DFT results

According to DFT (LDA), a sheet of TiSn4S5Se5 [Cm] (2 layers) (remark: doubtful) has an electron affinity of 5.9 eV.

According to HISS, the ordered PbS0.5Te0.5 (001) surface [No. 12] (7.2 Å thick film) has an electron affinity of 3.9 eV.

At the mTASK level, an isolated sheet of ordered Sb2SSe0.5Te1.5 [No. 8] (1-layer) (remark: doubtful) shows an electron affinity of 4.6 eV.

According to hybrid DFT (HSE06), a sheet of ZrI2 has an electron affinity of 3.5 eV.

At the r²SCAN+rVV10 level, a sheet of YSiTe3 [P-31m] (3 layers) shows an electron affinity of 4.7 eV.

At the hybrid DFT (HSE06) level, the AuAg3Se2 (10-10) surface [No. 155] (8.4 Å thick film) shows an electron affinity of 4.7 eV.

According to MS-B86bl, the ZnLiNaTe2 (11-20) surface [No. 156] (8.8 Å thick film) has an electron affinity of 2.8 eV.

At the MS0 level, the ordered In0.6Ga0.4As0.8Sb0.2 (11-20) surface [No. 160] (6.4 Å thick film) shows an electron affinity of 4.5 eV.

According to BEEF-vdW, the (11-20) surface of SnGe3Se3Te [R3m] (10.1 Å film) has an electron affinity of 4.3 eV.

According to hybrid DFT (HSE06), the ordered Mg0.2Cd0.8Se0.4Te0.6 (010) surface [No. 8] (4.5 Å thick film) has an electron affinity of 3.2 eV.

At the hybrid DFT (HSE06) level, the YBaNO (010) surface [No. 29] (8.4 Å thick film) shows an electron affinity of 0.8 eV.

At the DFT (r2SCAN) level, the (001) surface of Ca2WO5 [C2] (5.4 Å film) shows an electron affinity of 1.8 eV.

At the DFT-PBEsol level, the (110) surface of SnSi3C2Ge2 [Fmm2] (4.9 Å film) shows an electron affinity of 4.0 eV.

At the DFT (r2SCAN) level, the SrB2C2 (100) surface [No. 127] (13.5 Å thick film) shows an electron affinity of 4.0 eV.

At the HSEsol level, an isolated sheet of ordered MoSSe0.5Te0.5 [No. 8] (1-layer) (remark: doubtful) shows an electron affinity of 4.2 eV.

At the OFR2 level, an isolated sheet of ordered In0.5Ga0.5S0.5Te0.5 [No. 164] (1-layer) (remark: doubtful) shows an electron affinity of 4.8 eV.